First-principles data

At the r2SCAN meta-GGA level, Ag$_2$ScY$_3$ in P4/mmm, no. 123 shows a ΔE$_f$ of -0.20 eV/atom. At the DFT (PBEsol) level, HgS$_2$Te$_3$Zn$_4$ in P1, no. 1 shows a ΔE$_f$ of -0.46 eV/atom. According to HSE06 hybrid DFT, NbMoCuAl5 in Pmm2 (remark: doubtful: it includes the strain energy of another functional's geometry) has a ΔE$_f$ of -0.37 eV/atom. At the HSE06+D3(BJ) level, HfS$_8$SnV$_2$ in P2/m, no. 10 (remark: doubtful: the cell isn't fully relaxed) shows a ΔE$_f$ of -1.11 eV/atom.